rhombohedral CdIn₄As₄Se (No. 160), S-on-As substitution (S_As) (site 1 of 4), site fraction 1/16
functional: vdW-DF2
remark: doubtful: it includes the strain energy of another functional's geometry
ΔE_sub: -0.93 eV

SrIrNi (Imma)
functional: PBEsol+DMFT
largest local d moment surviving at long times in the paramagnet: 0.174 μB
largest equal-time local magnetic moment of any d shell: 0.983 μB

hexagonal Mo₃VTe₈ (No. 187)
functional: r2SCAN+rVV10
a: 3.557 angstrom
c lattice constant: 28.25 angstrom

ScTi3In3 (P63/m), (10-10) surface, 14.2 Å film
functional: GGA-PBEsol
surface energy: 1.85 J m-2

tetragonal PdPtGe(100) (No. 129), 5.7 Å thick layer
functional: r2SCAN meta-GGA
work function: 4.84 eV

orthorhombic NbIr (No. 51)
functional: r2SCAN+SOC
density of states within about 0.4 eV of the Fermi energy: 0.848 states/eV per atom

MoCr₈, thin (101)-oriented layer, ≈8-Å-thick layer, film plane {310} in the underlying cubic frame, outermost Cr exchanged for W
functional: GGA-PBEsol
work function: 4.24 eV

rhombohedral HfGe₄SiN₈ (No. 160), neutral Ge-site vacancy (V_Ge) (4-fold site), 28-site supercell
functional: GGA-PBEsol
avg. 1NN radial relaxation around the defect (+ outward, − inward): 0.177 angstrom
maximum atomic displacement in the host lattice: 0.205 angstrom

Sr2OI2 (Ibam), Br substituting for I, 1 in 12
functional: r2SCAN+rVV10
remark: doubtful: it includes the strain energy of another functional's geometry
ΔE_sub: -0.49 eV

Au₄AgSn, thin (010)-oriented layer, slab thickness of about 13 Å, indexed in the ordered cell, Au atoms nearest the surface replaced with Pd
functional: r2SCAN meta-GGA
density of states within about 0.2 eV of the Fermi energy: 0.335 states/eV per atom

rhombohedral InSbTe₂ (No. 166), Bi-on-Te substitution (Bi_Te), 12.5% Bi doping
functional: HSE06 hybrid DFT
calculated gap between the highest occupied and lowest unoccupied levels: 0.000 eV

tetragonal LaPdGeP(100) (No. 129), 10.4 Å thick layer
functional: r2SCAN meta-GGA
work function: 3.71 eV

cubic V₁₅Pt (No. 221), neutral antisite Pt on the vanadium sublattice (Pt_V) (site 1 of 4), 32-site supercell
functional: rMS-RPBEl
density of states within about 0.4 eV of the Fermi energy: 1.213 states/eV per atom

monoclinic Ca₃Hg₂AsP₃ (No. 8)
functional: r2SCAN meta-GGA
density of states within about 0.4 eV of the Fermi energy: 0.073 states/eV per atom
Ca₃Hg₂As₄–Ca₃Hg₂P₄ mixing energy (C2/m endmembers as reference): 8.939 meV atom⁻¹

rhombohedral LaY₂B₆ (No. 166)
functional: r2SCAN meta-GGA
polycrystalline longitudinal sound velocity: 6.528 km/s
transverse sound velocity vt of the polycrystalline aggregate: 3.768 km/s
θD^el: 530.8 K

rhombohedral SrPbPt₂F₁₂ (No. 166)
functional: SevenNet-0 (machine-learned potential)
cell volume per atom: 14.2 A^3/atom